Calculated properties

wurtzite SiC, wurtzite starting geometry by rev-vdW-DF2 → total-energy difference E − E_R3m 5.43 meV/atom
Cd2SeTe [P3m1] by bond-order (force field) → total-energy difference E − E_R3m 0.24 meV/atom
tetragonal SrTiO3 [No. 99] by GGA-PBEsol → total-energy difference E − E_R3m 0.02 meV/atom
cubic ordered Si0.5Sn0.5 [No. 216] by PET-OMAD-S (machine-learned potential) → total-energy difference E − E_R3m -0.73 meV/atom
tetragonal ordered Mg0.5Cd0.5Te [No. 115] by GGA-PBEsol → total-energy difference E − E_R3m 1.07 meV/atom
hexagonal NiSe by SevenNet-l3i5 (machine-learned potential) (remark: doubtful: it includes the strain energy of another functional's geometry) → total-energy difference E − E_R3m 62.36 meV/atom
trigonal ordered Cd0.5Zn0.5S [No. 156] by GGA-PBEsol → total-energy difference E − E_R3m 0.89 meV/atom
6H-CdI2 [P3m1] by PBE+D3 → total-energy difference E − E_R3m -1.25 meV/atom
gamma-CuI [No. 216] by GFN1-xTB (tight binding) → total-energy difference E − E_R3m -3.07 meV/atom
cubic GaSe [No. 225] by DFT-LDA (remark: doubtful: it includes the strain energy of another functional's geometry) → total-energy difference E − E_R3m 142.4 meV/atom
4H-ZnS by PBEsol+D3(BJ) (remark: doubtful: it includes the strain energy of another functional's geometry) → total-energy difference E − E_R3m 0.47 meV/atom
trigonal CuZnO2 [No. 156] by GGA-PBE (remark: doubtful: it includes the strain energy of another functional's geometry) → total-energy difference E − E_R3m 2.11 meV/atom